{"formula": "pristine W(110)", "case": "reaction MoCl5 → MoCl4* + Cl* at a full inhibitor layer of acetone (bound by acetone → C3H5O* + ½ H2; 4.7 per nm²), less one molecule per cell,, 1.48 nm² supercell", "xc": "r²SCAN+rVV10", "remark": "not checked against measurements; the inhibitors move aside, over an unknown barrier", "transition-state level, with the zero of energy at the separated reactants [eV]": -2.51, "energy barrier with respect to the adsorbed state [eV]": 0.43, "shift of the transition-state energy by the inhibitor, inhibited less uninhibited surface, each at its best site [eV]": 4.24, "reaction energy from the separated reactants to the adsorbed products [eV]": -2.55}
{"formula": "a-HfO₂ with a surface OH coverage of 6.7 per nm²", "case": "reaction [C5H7O2]* + HfCpCl3 → Cl* + [C5H7O2]Hf(C5H5)Cl2* (HfCpCl3 = trichloro(cyclopentadienyl)hafnium) at a full inhibitor layer of acetylacetone (enol) (bound by Hacac + OH* → C5H7O2* + H2O; 3.3 per nm²), less one molecule per cell,, 1.19 nm² supercell", "xc": "optB88-vdW//r²SCAN+rVV10", "remark": "not checked against measurements; a higher saddle may lie on the way; an unconfirmed saddle; one patch of a glass that a learned potential made", "transition-state level, with the zero of energy at the separated reactants [eV]": 0.37, "energy barrier with respect to the adsorbed state [eV]": 1.05}
{"formula": "pristine Ir(111)", "case": "reaction MoCl5 → MoCl4* + Cl* at a full inhibitor layer of (dimethylamino)trimethylsilane (bound by SiMe3(NMe2) → SiC5H14N* + ½ H2; 1.9 per nm²), less one molecule per cell,, 1.59 nm² supercell", "xc": "rev-vdW-DF2//r²SCAN+rVV10", "remark": "not checked against measurements", "transition-state level, with the zero of energy at the separated reactants [eV]": -3.42, "energy barrier with respect to the adsorbed state [eV]": 0.27, "shift of the transition-state energy by the inhibitor, inhibited less uninhibited surface, each at its best site [eV]": -0.12, "reaction energy from the separated reactants to the adsorbed products [eV]": -3.73}
{"formula": "amorphous SiO2 with 4.1 OH per nm²", "case": "reaction CCTBA → Co2(CO)5(C6H10)* + CO (CCTBA = dicobalt hexacarbonyl tert-butylacetylene) at a full inhibitor layer of (dimethylamino)trimethylsilane (bound by SiMe3(NMe2) + H* → SiC3H9* + C2H7N; 2.8 per nm²), less one molecule per cell,, 1.45 nm² cell", "xc": "optB88-vdW//r²SCAN+rVV10", "remark": "not checked against measurements; from a constrained structure, not a true saddle; one patch of a glass that a learned potential made; the slab has a lower form", "transition-state level, with the zero of energy at the separated reactants [eV]": 0.34, "energy barrier with respect to the adsorbed state [eV]": 1.52, "shift of the transition-state energy by the inhibitor, inhibited less uninhibited surface, each at its best site [eV]": 0.08}